DFT results

* tetragonal AuCuMn in I4mm, #107: r²SCAN electric field gradient V_zz at Mn -0.27 ×10²¹ V/m²
* orthorhombic AuBaPuS₃ in Cmcm, #63: r²SCAN electric field gradient V_zz at Au -15.6 ×10²¹ V/m², Au-site field-gradient asymmetry parameter 0.68
* orthorhombic Ir₂Ti₃V in Pmmm, #47: r²SCAN electric field gradient V_zz at Ir -15.8 ×10²¹ V/m², Ir-site field-gradient asymmetry parameter 0.87
* triclinic F₈Hg₂InTl in P1̄, #2: r²SCAN electric field gradient V_zz at Hg 31.6 ×10²¹ V/m², Hg-site field-gradient asymmetry parameter 0.92, abs(C_Q) for Hg 295 MHz, frequency of the uppermost Hg NQR line 167 MHz
* tetragonal AuPd₉Pt₂ in P4/mmm, #123: r²SCAN electric field gradient V_zz at Au 2.02 ×10²¹ V/m², Au-site field-gradient asymmetry parameter 0.00, abs(C_Q) for Au 26.7 MHz, frequency of the uppermost Au NQR line 13.3 MHz
* tetragonal Au₂VZr₅ in P4̄m2, #115: r²SCAN electric field gradient V_zz at Au 2.13 ×10²¹ V/m², Au-site field-gradient asymmetry parameter 0.28
* orthorhombic Cs₂HgSe₄Zr in Fddd, #70: r²SCAN+rVV10 electric field gradient V_zz at Hg -14.2 ×10²¹ V/m², Hg-site field-gradient asymmetry parameter 0.06
* triclinic Br₅PuSn in P1̄, #2: r²SCAN+rVV10 electric field gradient V_zz at Sn -6.77 ×10²¹ V/m², Sn-site field-gradient asymmetry parameter 0.28
* tetragonal Ge₄PtRh₃Y₂ in P4̄m2, #115: r²SCAN electric field gradient V_zz at Pt 2.22 ×10²¹ V/m², Pt-site field-gradient asymmetry parameter 0.00
* rhombohedral CaGaPt₂ in R3̄m, #166: r²SCAN electric field gradient V_zz at Pt -19.4 ×10²¹ V/m², Pt-site field-gradient asymmetry parameter 0.55
* monoclinic Ni₃PtSi₄ in P2₁/m, #11: r²SCAN electric field gradient V_zz at Pt 9.71 ×10²¹ V/m², Pt-site field-gradient asymmetry parameter 0.32
* tetragonal AuFrSe₂ in P4/mbm, #127: r²SCAN+rVV10 electric field gradient V_zz at Au 19.7 ×10²¹ V/m², Au-site field-gradient asymmetry parameter 0.53, abs(C_Q) for Au 261 MHz, frequency of the uppermost Au NQR line 136 MHz